Calculated properties

compound & space group & system & theory & result \\
\hline
monoclinic TaNbAsSb & Cm, monoclinic & - & r2SCAN & cell volume per atom 19.3 A^3/atom \\
TiNb2WSe8 & Pmm2 & - & LDA & electronic DOS in a window of about ±0.4 eV centered on the Fermi energy 0.601 states/eV per atom; maximum site-projected spin moment 0.000 μB \\
orthorhombic Pt₄NiAl₂Co₃ & Amm2, orthorhombic & - & r2SCAN & net magnetization 0.64 μ_B/atom \\
monoclinic Ir₂NiCu₂Al₅ & Cm, monoclinic & - & PBEsol & cell volume per atom 14.1 A^3/atom \\
cubic RuPtP & F4̄3m, cubic & - & PBEsol+DMFT & largest persistent d-electron local moment in the paramagnet 0.046 μB; instantaneous d-shell moment (maximum over sites) 1.458 μB; quasiparticle mass enhancement 1.104 \\
La4PdO7 & C2/m & -1% uniaxial strain along [001] & PBEsol & E(ε) − E(0) 0.606 meV/atom; tension-positive uniaxial stress -1.218 GPa \\
monoclinic Zr₂TiTe₆ & C2/m, monoclinic & - & TM & theoretical energy band gap 0.00 eV \\
In2TeSe & Fmmm & -2.25% biaxial strain in the (010) plane & HSE06 & theoretical energy band gap 0.16 eV \\